MoWS6 (C2/m)
functional: HSE06 hybrid DFT
remark: doubtful: the cell and its end members may not have kept one structure
ΔH_mix relative to MoS3 (Imma) and WS3 (Imma): -3.738 meV per atom